Calculated properties

When the reaction Ru(Me-amd)2(CO)2* → Ru(CH3NC(CH3)NCH2)(Me-amd)(CO)2* + H* on Ru(0001) precovered with 7.5 O per nm² (1.59 nm² cell, Me-amd: N,N'-dimethylacetamidinate) is calculated with rev-vdW-DF2, the transition-state C–H bond length for the bond being broken is 1.52 angstrom, the imaginary frequency of the transition state (magnitude, rigid slab) is 880 1/cm, the total net Bader charge of the adsorbed species in the TS geometry is -0.51 e and the change in forward activation energy on including zero-point energy is -0.13 eV. When the surface reaction CH2CHC* → CHCHC* + H* on aluminum-terminated D023-ZrAl3(110) is calculated with rev-vdW-DF2, the transition-state C–H bond length for the bond being broken is 1.53 angstrom, the imaginary frequency of the transition state (magnitude, rigid slab) is 740 1/cm, the total net Bader charge of the adsorbed species in the TS geometry is -3.10 e and the change in forward activation energy on including zero-point energy is -0.14 eV. We ran rev-vdW-DF2 on the elementary step CH3CH2OH* ⟶ CH2CH2OH* + H* on an Ir(111) surface precovered with hexafluoroacetylacetonate at 1.9 nm⁻² (1.61 nm² cell, hfac: hexafluoroacetylacetonate) and found that its transition-state C–H bond length for the bond being broken is 1.51 angstrom, its imaginary frequency of the transition state (magnitude, rigid slab) is 798 1/cm, its total net Bader charge of the adsorbed species in the TS geometry is 0.24 e and its change in forward activation energy on including zero-point energy is -0.13 eV. When the elementary reaction cyclo[CCHCHCHCHCH]_ads → cyclo[CCCHCHCHCH]_ads + H_ads over Si/Ti-terminated C54-type TiSi2(131) (axis setting a < b < c) is calculated with rev-vdW-DF2, the transition-state C–H bond length for the bond being broken is 1.62 angstrom, the imaginary frequency of the transition state (magnitude, rigid slab) is 958 1/cm, the total net Bader charge of the adsorbed species in the TS geometry is -1.66 e and the change in forward activation energy on including zero-point energy is -0.18 eV. When the reaction Mo(CH2CHCH2)Cp(CO)2* + O* → Mo(CH2CCH2)Cp(CO)2* + OH* on Mo(321) precovered with 10.8 O per nm² (A = 1.67 nm²) is calculated with rev-vdW-DF2 (remark: the barrier may be far too high, as the path may not begin at the reactant's lowest pose), the transition-state C–H bond length for the bond being broken is 1.42 angstrom, the TS H···O distance (bond formation) is 1.23 angstrom, the imaginary frequency of the transition state (magnitude, rigid slab) is 1278 1/cm, the total net Bader charge of the adsorbed species in the TS geometry is -2.75 e and the change in forward activation energy on including zero-point energy is -0.28 eV. When the reaction (Cp)* → cyclo[CCHCHCHCH]* + H* on Rh(100) is calculated with rev-vdW-DF2, the transition-state C–H bond length for the bond being broken is 1.68 angstrom, the imaginary frequency of the transition state (magnitude, rigid slab) is 774 1/cm, the total net Bader charge of the adsorbed species in the TS geometry is -0.27 e and the change in forward activation energy on including zero-point energy is -0.17 eV. When the reaction CCHCH2CHCCHCH2CO* + O* → CCHCH2CHCCHCHCO* + OH* on Pt(111) is calculated with rev-vdW-DF2, the transition-state C–H bond length for the bond being broken is 1.38 angstrom, the TS H···O distance (bond formation) is 1.25 angstrom, the imaginary frequency of the transition state (magnitude, rigid slab) is 1370 1/cm, the total net Bader charge of the adsorbed species in the TS geometry is -0.78 e and the change in forward activation energy on including zero-point energy is -0.17 eV.